DFT results

r2SCAN meta-GGA gives a substitutional Pd impurity at the Zn site in LiNbO3-type zinc metastannate [R3c] (site fraction 1/8) a net μ_spin per cell of 2 Bohr magnetons and a largest atomic spin magnetic moment of 1.323 Bohr magnetons.